At the HSE06 hybrid DFT level, Cs4ZnCdSb2H2 (Pm) (+0.5% uniaxial strain along [001]) shows a calculated smallest direct gap of 1.901 eV.